Compound  Symmetry  Case  Theory  Remark  Result
L12 titanium trialuminide  -  -1.5% (001) biaxial strain  PBEsol+DMFT  -  long-time d-shell moment in the paramagnet (maximum over sites) 0.162 μB; largest instantaneous d-electron local moment 1.655 μB; quasiparticle mass enhancement 1.127
C10H6Cl2N2S2  P-1  -  r²SCAN+D3(BJ)-ATM  -  electron effective mass 0.95 m_e
Mg-Ir-Rh-Al compound MgIrRhAl  F$\bar{4}$3m, no. 216  -  DFT (PBEsol)  without LO-TO splitting  ω$_{max}$(Γ) 357 cm⁻¹
Pt$_2$TiS$_3$Se$_3$  P3m1, no. 156  -  r²SCAN+D3(BJ)  -  atomic volume 20 Å³/atom
Sb$_5$AlN$_3$As$_3$  P3m1, no. 156  -  DFT (PBEsol)  -  calculated VBM–CBM gap 0.0 eV
cobalt diboride  Pmmn, no. 59  -  SevenNet-l3i5 (machine-learned potential)  doubtful: it relaxed to a cell whose proportions differ from the given one's by over 8%  atomic volume 8 Å³/atom
zirconium tin platinum selenide ZrSnPt$_2$Se$_8$  P1, no. 1  -2% (001) biaxial strain  r²SCAN+rVV10  -  longest Zr bond length in the first coordination shell 2.818 Å; (001) out-of-plane strain 1.000 %
hafnium zirconium platinum germanide HfZr$_2$Pt$_4$Ge$_4$  Immm, no. 71  pressurized to 4 GPa  DFT (PBEsol)  -  atomic volume 17 Å³/atom
V-Ni compound VNi  I4$_1$/amd, no. 141  -  r2SCAN meta-GGA  -  ΔE$_f$ -0.1 eV per atom
dimercury difluoride  I4/mmm, no. 139  pressurized to 1.5 GPa  optPBE-vdW  without LO-TO splitting  ω$_{max}$(Γ) 316 cm⁻¹
tantalum monoarsenide  I4$_1$md, no. 109  -2% uniaxial strain parallel to [100]  r2SCAN meta-GGA  -  energy difference ΔE with respect to the unstrained lattice 4.464 meV per atom; uniaxial stress (+ tensile, − compressive) -4.396 GPa
SrLi$_2$GeSe$_4$  I$\bar{4}$2m, no. 121  -  SCAN  -  electron effective mass 0.39 m_e